[DFT (r2SCAN)] orthorhombic S4SnW in #74, -0.5% uniaxial strain along [010]: volume = 22.8 Å³ per atom